Simulation summary

optB88-vdW//rev-vdW-DF2 predicts that O₂ adsorbed on the (100) facet of NiAl with Al as the terminating layer (remark: the same calculation in rev-vdW-DF2 missed its lab check on binding energies; some starts fell apart, so it may be short-lived) has an adsorption free energy in the harmonic approximation at 200 °C and 10 Pa of -2.91 eV, an adsorption free energy in the harmonic approximation at 300 °C and 10 Pa of -2.67 eV and an adsorption free energy in the harmonic approximation at 400 °C and 10 Pa of -2.44 eV. optB88-vdW//rev-vdW-DF2 gives SiF₃CH₃ on (010)-oriented NiSi with a mixed Ni/Si terminating layer (crystal axes chosen so that b < a < c) (remark: the same calculation in rev-vdW-DF2 missed its lab check on binding energies) an adsorption free energy in the harmonic approximation at 200 °C and 10 Pa of 0.77 eV, an adsorption free energy in the harmonic approximation at 300 °C and 10 Pa of 0.99 eV and an adsorption free energy in the harmonic approximation at 400 °C and 10 Pa of 1.21 eV. optB88-vdW//rev-vdW-DF2 predicts that C2H6 adsorbed on Al/Ru-terminated RuAl(110) (remark: the same calculation in rev-vdW-DF2 missed its lab check on binding energies) has an adsorption free energy in the harmonic approximation at 200 °C and 10 Pa of 0.62 eV, an adsorption free energy in the harmonic approximation at 300 °C and 10 Pa of 0.82 eV and an adsorption free energy in the harmonic approximation at 400 °C and 10 Pa of 1.03 eV.